First-principles data

polar orthorhombic hafnia-type HfO2(110) with a Cd(0001) overlayer; r²SCAN+rVV10 (remark: this method failed a lab check: a work of adhesion's change between two substrates); separation work 0.84 J/m2; work of adhesion W_ad (at most 2γ_metal) 0.84 J/m2; angle of contact 34 deg
rhombohedral LiRhO2(10-14)/tetragonal PbTiO3(210) interface; r²SCAN+rVV10 with HSE06 band edges; E_v(LiRhO2) - E_v(PbTiO3) 0.16 eV; E_c(LiRhO2) - E_c(PbTiO3) 0.68 eV
film of rhombohedral Ga2O3(0001) on cubic Pt(111); r²SCAN+rVV10 (remark: this method missed its lab check); film ε_∞,zz (z along the surface normal) 3.94
Pb substituting for Ge or Si at the Si0.5Ge0.5/Si(111) heterointerface, sheet concentration of 1.95×10¹⁴ atoms/cm²; r²SCAN (remark: the alloy is an ordered stand-in); E_seg (from bulk Si) -0.05 eV; impurity segregation energy (interface minus bulk Si0.5Ge0.5) -0.07 eV; partitioning energy (bulk Si0.5Ge0.5 minus bulk Si) 0.02 eV; change in ΔE_v and ΔE_c (Si0.5Ge0.5 − Si) -0.01 eV
tetragonal TaO2(100)/hexagonal Sr3GaN3(0001) stack; r²SCAN+rVV10 with HSE06 band edges (remark: this method failed a lab check: a barrier's change between two metals on one substrate); n-SBH -0.33 eV; p-SBH 1.75 eV
film of orthorhombic Ni2Ge(001) on orthorhombic Ta3N5(001); r²SCAN+rVV10; closest atomic contact across the interface 1.92 angstrom; dipole potential step across the interface 1.32 eV
amorphous Ba0.6Ca0.4O1 on GaN; r²SCAN with hybrid band edges (remark: a learned potential made the glass); E_v(GaN) - E_v(Ba0.6Ca0.4O1) -0.379 eV
film of largely disordered PtSc on a-HfO2; r²SCAN with HSE06 band edges (remark: a learned potential made the glass; doubtful); p-SBH 4.447 eV
film of orthorhombic PtGe2(101) on tetragonal AgAlSe2(101); r²SCAN+rVV10; closest atomic contact across the interface 2.46 angstrom; dipole potential step across the interface -0.39 eV
CrB2 on 4H-SiC(0001); r²SCAN with HSE06 band edges (remark: this method failed its lab check); n-SBH 0.94 eV; p-SBH 2.19 eV
film of orthorhombic Si2CN4(100) on cubic FeCo(110); r²SCAN+rVV10 (remark: this method missed its lab check); bulk static dielectric constant of the film material along the film normal 5.17; bulk ε_∞,zz of the film material (z along the film normal) 2.85
I-42d CuGaSe2(110) on F-43m CuBr(110); r²SCAN+rVV10; ideal work of adhesion 0.66 J/m2; minimum atom–atom separation across the interface 2.32 angstrom; potential energy step across the interfacial dipole layer -0.04 eV
tetragonal ZnF2(110)/tetragonal GeO2(100) interface; r²SCAN+rVV10 with HSE06 band edges; E_v(ZnF2) - E_v(GeO2) -0.76 eV; E_c(ZnF2) - E_c(GeO2) 1.64 eV
S in place of As at the interface of Ag(110) on GaAs(110), 2.2×10¹⁴ per cm²; r²SCAN (remark: a lone dopant may differ; an idealized interface; this method failed its lab check on Si and Ge); energy change on moving the impurity from the main interface site to the As site in the bulk of GaAs 1.15 eV; impurity energy on the arsenic sublattice in the fifth atomic plane of GaAs, referenced to the principal interfacial site 0.87 eV; E_rel (As site, GaAs atomic layer 2, main interface site = 0) 0.18 eV; total energy with the impurity replacing As in the first atomic layer of GaAs minus that with it at the main interface site 0.00 eV
hexagonal Os(0001)/monoclinic Y2SiO5(11-1) stack; r²SCAN+rVV10 with HSE06 band edges (remark: this method failed a lab check: a barrier's change between two metals on one substrate); n-SBH 3.11 eV; p-SBH 3.45 eV
film of orthorhombic MgTi2O5(110) on orthorhombic Ca3Ti2O7(110); r²SCAN+rVV10; ideal work of separation (W_sep) 1.46 J/m2; closest atomic contact across the interface 1.85 angstrom; dipole potential step across the interface 1.27 eV
PdPb2 contact on AlGaAs2(110); r²SCAN with HSE06 band edges (remark: this method failed its lab check); n-SBH 0.96 eV; p-SBH 0.78 eV
film of cubic CoS2(100) on monoclinic InGa3N4(010) [wurtzite (11-20)]; r²SCAN+rVV10; closest atomic contact across the interface 2.08 angstrom; dipole potential step across the interface 0.29 eV
ThO2(111) with a Zr(0001) overlayer; r²SCAN+rVV10; interlayer distance at the interface 1.27 angstrom
film of tetragonal WB(112) on orthorhombic LaAsTe(101); r²SCAN+rVV10 (remark: this method failed a lab check: work of separation); ideal work of separation (W_sep) 0.96 J/m2
Pd contact on 6H-SiC(0001); r²SCAN; interfacial energy -0.95 J/m2
vertical PtS2/MoxW1−xSe2 (x = 0.75) heterostructure of monolayers; r²SCAN+rVV10; E_bind 16.23 meV/Å²; van der Waals gap 3.428 angstrom; interlayer dipole step 0.105 eV
film of tetragonal TiAl3(112) on hexagonal Be(0001); r²SCAN+rVV10; ideal work of separation (W_sep) 2.79 J/m2; closest atomic contact across the interface 2.33 angstrom; work function difference (TiAl3 minus Be) -1.14 eV
film of orthorhombic Cr3C(010) on hexagonal AcCl3(10-10); r²SCAN+rVV10; closest atomic contact across the interface 2.31 angstrom; dipole potential step across the interface 0.42 eV
a-AlTaO4/InP; r²SCAN (remark: a learned potential made the glass; this method failed its lab check); gate insulator density ρ_ins 5.260 g cm⁻³; electronic dielectric constant of the gate insulator 3.216
amorphous Hf0.7Nb0.3O1.84N0.2 on InGaAs2; r²SCAN (remark: a learned potential made the glass; this method failed its lab check); gate insulator density ρ_ins 7.185 g cm⁻³; electronic dielectric constant of the gate insulator 4.463
Al alloyed with S (T = 600 K); r²SCAN; ΔG_seg (bulk → GB) -1.070 eV; most negative segregation energy -1.347 eV; ΔV per solute atom 6.942 Å3
monolayer WSSe (S side down) on AuAl2(111); r²SCAN+rVV10 with HSE06 band edges (remark: this method failed a lab check: a barrier's change between two contacts, against spectra); n-SBH 0.447 eV; p-SBH 1.483 eV
untwinned (type-A) CoSi2(111)/Si(111) heterointerface with Al atoms occupying Si sites, sheet concentration of 0.65×10¹⁴ atoms/cm²; r²SCAN (remark: an idealized interface; this method failed its lab check); change in n-type Schottky barrier height (doped − undoped) -0.03 eV
film of rhombohedral Ga7Te10(01-12) on cubic ZnSe(110); r²SCAN+rVV10; ideal work of separation (W_sep) 0.32 J/m2; closest atomic contact across the interface 2.57 angstrom; dipole potential step across the interface -0.07 eV
trigonal SrMg2N2(10-11)/SiO2(001) (P41212) interface; r²SCAN+rVV10 with HSE06 band edges; E_v(SrMg2N2) - E_v(SiO2) 3.66 eV; E_c(SrMg2N2) - E_c(SiO2) -0.95 eV
film of cubic Th(111) on cubic Rh(111); r²SCAN+rVV10; ideal work of separation (W_sep) 4.98 J/m2; closest atomic contact across the interface 2.47 angstrom; work function difference (Th minus Rh) -1.60 eV